Simulation summary

PET-MAD-S 1.6 (machine-learned potential) predicts that MgTiF6 (P-31c) (+1.5% uniaxial strain along [0001]) has a cell volume per atom of 12.2 Å^3/atom.